tetragonal Ti2Cu5Pd [I4/mmm] was studied in WC (remark: doubtful: it includes the strain energy of another functional's geometry), where its mixing enthalpy with respect to Pm-3m TiPd3 and Pm-3m TiCu3 equals 14.86 meV/atom.